Simulation summary

MgCuGaTe3 (space group Cm) was studied in DFT-HSE06, where its average of the 4 shortest interatomic distances from the Ga site equals 2.656 angstrom.